DFT results

| compound | system | functional | remark | smallest bond length between O of the adsorbate and Mo of the surface [angstrom] | longest molybdenum-carbon bond length in the adsorbate [angstrom] | maximum C-C bond length within the adsorbate [angstrom] | longest carbon-oxygen bond length in the adsorbate [angstrom] |
|---|---|---|---|---|---|---|---|
| Mo(CH2CHCH2)Cp(CO)2 adsorbed on Mo(321) precovered with 10.8 O per nm² | 1.67 nm² cell | rev-vdW-DF2 | an adsorbed state may be short-lived; it may split as it lands | 2.38 | 2.41 | 1.43 | 1.19 |